Calculated properties

An O atom (bonded to 3 In and 1 Zn; 3.56 Å from the defect) at an O vacancy holding two H (charge 0; as two H on metals; the missing O was bonded to 3 In and 1 Zn; nearest metals In at 1.8 Å, Zn at 2.0 Å, In at 2.2 Å, In at 2.6 Å and Ga at 3.5 Å) in InGaZnO₄ in the amorphous state was studied in r2SCAN (remark: such values missed their lab check; a learned potential made the glass; includes a lasting rearrangement of the glass), where its ¹⁷O NMR quadrupolar coupling parameter C_Q equals -1.80 MHz and its electric-field-gradient (EFG) asymmetry η equals 0.89.